DFT results

cesium silver lead fluoride (CsAgPbF6) [P312, trigonal], on the lattice of CsNaPbF6 / CAM-B3LYP / calculated Eg: 6.04 eV
Sr2P [R-3m] / r2SCAN+rVV10 / electronic DOS in a window of about ±0.4 eV centered on the Fermi energy: 0.465 states/eV per atom
HfNb2Se5Te [Cm, monoclinic] / r2SCAN+rVV10 / average distance from the Nb site to its 6 nearest neighbors: 2.653 Å
Nb3AlC2N2 [P3m1, trigonal] / r²SCAN / electronic DOS in a window of about ±0.2 eV centered on the Fermi energy: 0.481 states/eV per atom